DFT results

PBE gives a neutral calcium antisite on the platinum site in calcium platinum oxide CaPtO3 (Cmcm) (30-atom cell) a largest single-site spin moment (m_max) of 0.272 Bohr magnetons.
PBEsol predicts that a (0001)-oriented surface of aluminum gallium oxide AlGaO3 (R-3) (17.7 Å film) has a surface energy σ of 1.12 J/m2.
PET-OMat-S+D3(BJ) (machine-learned potential) predicts that ordered CdS0.25Te0.25Se0.5 (Pm) has a cell volume per atom of 29.2 Å^3/atom.
PBEsol gives CdZnAlGa3O8 (R3m) (remark: doubtful) a m_h* (harmonic average over directions) of 0.997 m₀.